Calculated properties

[LAK on r2SCAN geometries] amorphous In-Zn-O with In:Zn = 1:3, Zn atom (bonded to 3 O; to 4 O without the defect; 1.68 Å from the defect) at an O vacancy (charge 0; the missing O was bonded to 1 In and 3 Zn; nearest metals Zn at 1.7 Å, In at 1.9 Å, Zn at 1.9 Å, Zn at 2.2 Å and Zn at 3.0 Å) (remark: such values missed their lab check; a learned potential made the glass; it may ionize in a larger cell): QCC C_Q for Zn-67 = 16.9 MHz
[HSE06 on r2SCAN geometries] amorphous InGaZnO₄ (a-InGaZnO₄), Zn atom (bonded to 4 O; 3.10 Å from the defect) at interstitial H (charge -1; as a hydroxyl; nearest metals Zn at 2.2 Å, Zn at 2.4 Å, In at 2.8 Å, Ga at 2.9 Å and Zn at 3.1 Å) (remark: such values missed their lab check; a learned potential made the glass; metals trap two of the electrons, and in HSE06 such forms are almost never as stable as charge +1; includes a lasting rearrangement of the glass): QCC C_Q for Zn-67 = 21.1 MHz
[LAK on r2SCAN geometries] non-crystalline In–Ga–Zn oxide with [In]:[Ga]:[Zn] = 1:1:4, Zn atom (bonded to 4 O; 3.19 Å from the defect) at an O vacancy holding one H (charge -1; as H on metal; the missing O was bonded to 4 Zn; nearest metals Zn at 1.1 Å, Zn at 1.6 Å, Zn at 2.2 Å, Zn at 3.2 Å and Zn at 3.3 Å) (remark: such values missed their lab check; a learned potential made the glass; metals trap two of the electrons, and in HSE06 such forms are almost never as stable as charge +1; includes a lasting rearrangement of the glass): QCC C_Q for Zn-67 = 21.5 MHz
[LAK on r2SCAN geometries] non-crystalline In–Ga–Zn oxide with [In]:[Ga]:[Zn] = 1:1:2, Zn atom (neighbours O at 1.96, 1.98, 2.03 and 2.43 Å; H at 1.68 Å; nearest metal Ga at 2.72 Å; 1.68 Å from the defect) at interstitial H (charge -1; as H on metal; nearest metals Zn at 1.7 Å, Ga at 1.7 Å, Zn at 2.9 Å, Zn at 3.0 Å and In at 3.3 Å) (remark: such values missed their lab check; a learned potential made the glass; usually not the lowest form at this charge; includes a lasting rearrangement of the glass): QCC C_Q for Zn-67 = 24.7 MHz, quadrupole asymmetry parameter η = 0.27
[LAK on r2SCAN geometries] non-crystalline In–Ga–Zn oxide with [In]:[Ga]:[Zn] = 4:2:3, Zn atom (neighbours O at 1.95, 1.96, 1.97 and 2.07 Å; nearest metal Zn at 2.93 Å; 2.36 Å from the defect) at an O vacancy (charge +2; the missing O was bonded to 2 In and 2 Zn; nearest metals In at 2.2 Å, Zn at 2.3 Å, Zn at 2.4 Å, In at 2.5 Å and In at 3.4 Å) (remark: such values missed their lab check; a learned potential made the glass): QCC C_Q for Zn-67 = 37.9 MHz, quadrupole asymmetry parameter η = 0.10
[r2SCAN with semicore states] amorphous In-Ga-Zn oxide (In:Ga:Zn = 2:2:1), Zn atom (bonded to 5 O at 2.00 to 2.25 Å), defect-free, quenched sample 3 (remark: such values missed their lab check; a learned potential made the glass): QCC C_Q for Zn-67 = 13.5 MHz
[LAK on r2SCAN geometries] amorphous Ga-Zn-O with Ga:Zn = 1:2, Zn atom (bonded to 4 O; 3.35 Å from the defect) at interstitial H (charge -1; as H on metal; nearest metals Zn at 1.6 Å, Zn at 1.8 Å, Zn at 2.8 Å, Zn at 3.2 Å and Ga at 3.3 Å) (remark: such values missed their lab check; a learned potential made the glass; usually not the lowest form at this charge; includes a lasting rearrangement of the glass): QCC C_Q for Zn-67 = -19.8 MHz
[r2SCAN] amorphous In-Ga-Zn oxide (In:Ga:Zn = 3:1:2), Zn atom (neighbours O at 1.92, 1.98, 2.01 and 2.03 Å; nearest metal Ga at 3.00 Å; 2.03 Å from the defect) at an O vacancy (charge +2; the missing O was bonded to 2 In and 1 Zn; nearest metals Zn at 2.0 Å, In at 2.3 Å, In at 2.6 Å, Ga at 3.2 Å and Zn at 3.3 Å) (remark: such values missed their lab check; a learned potential made the glass; the sign means little, as η is near 1): QCC C_Q for Zn-67 = -18.8 MHz, quadrupole asymmetry parameter η = 0.96
[LAK on r2SCAN geometries] non-crystalline In–Ga–Zn oxide with [In]:[Ga]:[Zn] = 2:1:1, Zn atom (bonded to 4 O at 1.98 to 2.08 Å), undefected host, quenched structure no. 5 (remark: such values missed their lab check; a learned potential made the glass): QCC C_Q for Zn-67 = 12.9 MHz
[HSE06 on r2SCAN geometries] amorphous In-Zn-O with In:Zn = 1:5, Zn atom (bonded to 4 O; 3.53 Å from the defect) at interstitial H (charge +1; as a hydroxyl; nearest metals Zn at 2.4 Å, In at 2.8 Å, Zn at 2.8 Å, Zn at 2.8 Å and In at 2.9 Å) (remark: such values missed their lab check; a learned potential made the glass; includes a lasting rearrangement of the glass): QCC C_Q for Zn-67 = 30.3 MHz
[r2SCAN] amorphous In-Ga-Zn oxide (In:Ga:Zn = 1:3:2), Zn atom (bonded to 4 O; to 5 O without the defect; 2.31 Å from the defect) at an O vacancy holding one H (charge +1; as H on metal; the missing O was bonded to 1 In, 1 Ga and 2 Zn; nearest metals Ga at 1.7 Å, Zn at 2.1 Å, Zn at 2.3 Å, In at 2.8 Å and Ga at 3.5 Å) (remark: such values missed their lab check; a learned potential made the glass): QCC C_Q for Zn-67 = 27.1 MHz, quadrupole asymmetry parameter η = 0.65
[HSE06 on r2SCAN geometries] non-crystalline In–Ga–Zn oxide with [In]:[Ga]:[Zn] = 1:3:6, Zn atom (bonded to 4 O at 1.93 to 2.03 Å), undefected host, quenched structure no. 2 (remark: such values missed their lab check; a learned potential made the glass; the sign means little, as η is near 1): QCC C_Q for Zn-67 = -15.2 MHz
[LAK on r2SCAN geometries] amorphous Ga-Zn oxide (Ga:Zn = 1:5), Zn atom (with a share of the trapped electrons; neighbours O at 1.96 and 2.01 Å; nearest metal Zn at 2.53 Å; 1.6 Å from the defect) at an O vacancy (charge 0; the missing O was bonded to 4 Zn; nearest metals Zn at 1.5 Å, Zn at 1.6 Å, Zn at 2.3 Å, Zn at 2.4 Å and Zn at 3.6 Å) (remark: such values missed their lab check; a learned potential made the glass): QCC C_Q for Zn-67 = 40.6 MHz, quadrupole asymmetry parameter η = 0.68
[r2SCAN] amorphous In-Ga-Zn oxide (In:Ga:Zn = 5:1:6), Zn atom (bonded to 4 O; 3.82 Å from the defect) at interstitial H (charge -1; as H on metal; nearest metals Zn at 1.6 Å, In at 2.0 Å, Zn at 3.0 Å, Ga at 3.1 Å and Zn at 3.2 Å) (remark: such values missed their lab check; a learned potential made the glass; usually not the lowest form at this charge; the sign means little, as η is near 1): QCC C_Q for Zn-67 = -12.1 MHz, quadrupole asymmetry parameter η = 0.98
[r2SCAN] amorphous Ga-Zn oxide (Ga:Zn = 1:1), Zn atom (bonded to 4 O at 1.92 to 2.05 Å) (the higher in coupling of 2 such), defect-free, quenched sample 1 (remark: such values missed their lab check; a learned potential made the glass): QCC C_Q for Zn-67 = 14.6 MHz, quadrupole asymmetry parameter η = 0.78
[LAK on r2SCAN geometries] non-crystalline In–Ga–Zn oxide with [In]:[Ga]:[Zn] = 1:2:1, Zn atom (bonded to 4 O; 3.33 Å from the defect) at an O vacancy (charge +2; the missing O was bonded to 3 Ga; nearest metals Ga at 2.5 Å, Ga at 2.7 Å, Ga at 3.3 Å, Zn at 3.3 Å and Zn at 3.4 Å) (remark: such values missed their lab check; a learned potential made the glass; includes a lasting rearrangement of the glass; the sign means little, as η is near 1): QCC C_Q for Zn-67 = 27.5 MHz